formula, symmetry, case, method, remark, result
Heusler GaMnIr2, -, "(1 0 0) surface, outermost layer half a plane of MnGa, subsurface 2 Ir", r²SCAN, -, "Mn magnetic moment (topmost sites, within atomic spheres) 4.14 μ_B"
SrMoO4, P21/c, "Cl on O's site, site 4e at 0.34 0.6 0.01", r²SCAN with HSE06 band edges, further charges may be stable, (+/0) charge transition level above the VBM 3.94 eV; (+/0) charge transition level below the CBM 1.80 eV